Computed values

[r²SCAN+rVV10] argon(100) deposited on ferroelectric orthorhombic hafnium oxide (100): work of separation = 0.205 J m-2, shortest interatomic distance across the interface = 3.42 Å, interface dipole potential = -0.424 eV
[DFT (r2SCAN)] Zr9O10 in C2, #5: atomic volume = 12 Å³ per atom
[hybrid DFT (HSE06)] LiBaN in P63/mmc: calculated direct gap E_g^dir = 1.58 eV, calculated E_g (with SOC) = 1.41 eV
[HSE06 + spin-orbit coupling] interface of InxGa1−xAs (x = 0.625) with aluminum antimonide grown on GaSb(110): conduction band discontinuity ΔE_c (positive if higher in AlSb) = 1.50 eV, valence band discontinuity ΔE_v (positive if higher in In0.625Ga0.375As) = -0.126 eV, calculated energy gap of In0.625Ga0.375As = 0.0594 eV, calculated energy gap of AlSb = 1.43 eV
[DFT (r2SCAN)] W3Mn2Al in P-3m1, #164: mass per unit volume = 12.93 g/cm^3, decomposition energy ΔE_d (compound minus competing phases) = 121 meV per atom, cohesive energy = 5.65 eV atom⁻¹, DOS(E_F) = 0.27 per eV per atom
[r²SCAN+rVV10] aluminum fluoride (10-14) deposited on Na2HgO2(110): work of separation = 0.776 J m-2, shortest interatomic distance across the interface = 1.90 Å, interface dipole potential = 3.76 eV
[r²SCAN+rVV10] lithium hydroxide (001) deposited on SrGd2O4(001): work of separation = 0.710 J m-2, shortest interatomic distance across the interface = 1.60 Å, interface dipole potential = -1.57 eV
[r²SCAN+rVV10] tantalum carbide (100) deposited on calcium cyanamide (01-12) (remark: this method failed a lab check: work of separation): work of separation = 0.800 J m-2
[r²SCAN+rVV10] HfRu(100) deposited on zinc oxide (10-10) (remark: this method failed a lab check: work of separation): work of separation = 3.05 J m-2
[r²SCAN+rVV10 with HSE06 band edges] magnesium chloride (0001)/CdZnTe2(112) [zincblende (110)] heterojunction: valence band discontinuity ΔE_v (positive if higher in MgCl2) = -3.64 eV, conduction band discontinuity ΔE_c (positive if higher in MgCl2) = 1.83 eV
[r²SCAN with HSE06 band edges] Au on InGaAs2(001) (remark: this method failed a lab check: a barrier's change between two contacts on one III–V crystal; this method failed a lab check: a barrier's change between two nitrides or other such compounds on Si or Ge): φ_Bn = 0.0865 eV, φ_Bp = 0.432 eV
[r²SCAN+rVV10] gallium arsenide (110) deposited on monoclinic alumina(100), coincidence cell 2: work of separation = 0.294 J m-2, shortest interatomic distance across the interface = 3.11 Å, interface dipole potential = -0.352 eV
[r²SCAN+rVV10] Co2FeAl(110) deposited on InGaAs2(112) [zincblende (110)]: shortest interatomic distance across the interface = 2.28 Å, interface dipole potential = 0.568 eV
[r²SCAN+rVV10 with HSE06 band edges] P4/nmm LiOH(001) on Fm-3m BaO(100): valence band discontinuity ΔE_v (positive if higher in LiOH) = -2.36 eV, conduction band discontinuity ΔE_c (positive if higher in LiOH) = 0.601 eV
[DFT (r2SCAN)] pentatitanium trisilicide/cadmium sulfide (0001): specific interface energy γ_i = -0.374 J m-2
[r²SCAN+rVV10 with HSE06 band edges] yttrium orthovanadate (100) covered by dysprosium(0001) (remark: this method failed a lab check: a barrier's change between two metals on one substrate; 4f levels left out): φ_Bn = 0.270 eV, φ_Bp = 4.18 eV
[r²SCAN+rVV10] potassium bromide (110) deposited on cadmium telluride (110), coincidence cell 2: work of separation = 0.475 J m-2, shortest interatomic distance across the interface = 2.83 Å, interface dipole potential = -1.33 eV
[hybrid DFT (HSE06)] Na3CuTa2Sb2O12 in P42/n: calculated direct gap E_g^dir = 1.54 eV, calculated E_g (with SOC) = 1.50 eV
[r²SCAN+rVV10] barium fluoride (110) deposited on titanium dioxide (110) (P42/mnm): work of separation = 0.550 J m-2, shortest interatomic distance across the interface = 1.87 Å, interface dipole potential = -1.58 eV
[r²SCAN+rVV10] strontium selenide (100) deposited on magnesium germanide (110), coincidence cell 2: work of separation = 0.496 J m-2, shortest interatomic distance across the interface = 2.79 Å, interface dipole potential = -0.964 eV
[r²SCAN+rVV10 with HSE06 band edges] AlGaAs2(100) [zincblende (110)] covered by copper monotelluride (001) (remark: this method failed a lab check: a barrier's change between two metals on one substrate): φ_Bn = 1.20 eV, φ_Bp = 0.549 eV
[r²SCAN+rVV10 with HSE06 band edges] cubic zinc sulfide (110) covered by diiridium phosphide (110) (remark: this method failed a lab check: a barrier's change between two metals on one substrate): φ_Bn = 1.72 eV, φ_Bp = 1.68 eV
[DFT (r2SCAN)] LuRu2Ga in Fm-3m, (210) surface: surface energy per unit area = 1.6 J m-2
[r²SCAN+rVV10 with HSE06 band edges] ML WSSe (Se side down)/molybdenum(111) (remark: this method failed a lab check: a barrier's change between two contacts, against spectra): φ_Bn = 0.725 eV, φ_Bp = 1.20 eV